Simulation summary

- (NH4)2PtCl6 [Fm-3m]: r2SCAN+rVV10 net magnetic moment 0.00 μB/atom
- Nd2Si2O7 [P21/c, no. 14]: r2SCAN meta-GGA (remark: 4f moments left out) net magnetic moment 0.00 μB/atom
- CsHf2(AsO4)3 [R-3c, no. 167]: r2SCAN+rVV10 net magnetic moment 0.00 μB/atom
- Mg6GaGe2 [Immm, no. 71]: r2SCAN meta-GGA net magnetic moment 0.00 μB/atom
- CaBi2Se2F4 [I4/mmm]: r2SCAN meta-GGA net magnetic moment 0.00 μB/atom
- Zr3SnO8 [P2, no. 3]: r2SCAN meta-GGA net magnetic moment 0.00 μB/atom
- Ti3Co5B2 [P4/mbm, no. 127]: r2SCAN meta-GGA net magnetic moment 0.00 μB/atom
- BiCo2O6 [P-31m, no. 162]: DFT (PBEsol) net magnetic moment 0.18 μB/atom
- Zn35CrO36 [P3m1, no. 156]: r2SCAN meta-GGA net magnetic moment 0.04 μB/atom
- ScNb3O9 [C2/c, no. 15]: r2SCAN meta-GGA net magnetic moment 0.00 μB/atom
- CuHg2BS4 [I-42m, no. 121]: r2SCAN+rVV10 net magnetic moment 0.00 μB/atom
- Bi13O20 [I23, no. 197]: r2SCAN meta-GGA (remark: the magnetic order is undecided) net magnetic moment 0.03 μB/atom